Computed values

HfO2 (amorphous, bare surface), reaction [C4H9S]* + Hf(NMe2)4 → NMe2* + [C4H9S]Hf(NMe2)3 (Hf(NMe2)4 = tetrakis(dimethylamido)hafnium) at a full inhibitor layer of butanethiol (bound by BuSH → C4H9S* + H*; 0.8 per nm²), cell footprint 1.19 nm² / r2SCAN+rVV10 (remark: not checked against measurements; one patch of a glass that a learned potential made) / reaction energy between isolated reactants and isolated products 0.17 eV